When a neutral Vac_Ge center in GeSiN2O (No. 8) (30-atom cell, from the pure elements) is calculated with DFT-PBEsol, the defect formation enthalpy ΔHf is 10.27 eV.

We ran DFT-r2SCAN on a neutral Vac_Mg center in hcp Mg (No. 194) (36-atom cell, from the pure elements) (remark: doubtful: it includes the strain energy of another functional's geometry) and found that its defect formation enthalpy ΔHf is 0.99 eV. Experiment gives Mg (hcp, P63/mmc) a vacancy formation energy of 0.79 eV (one of two values listed).